{"formula": "ZnCdMg2O4", "sg": "Amm2, #38", "xc": "DFT-PBEsol", "remark": "doubtful: it includes the strain energy of another functional's geometry", "formation energy per atom [eV atom⁻¹]": -1.93}
{"formula": "Cu3Au-type Cu3Pd", "case": "-4.5% equibiaxial strain in (001), other strain components zero", "xc": "DFT-PBEsol", "density of states within about 0.2 eV of the Fermi energy [states/eV per atom]": 0.341, "mean magnitude of the group velocity on the Fermi surface [10⁵ m/s]": 7.394, "strain energy E_s [meV per atom]": 69.11, "mean in-plane stress σ_∥ (positive = tensile) [GPa]": -22.35}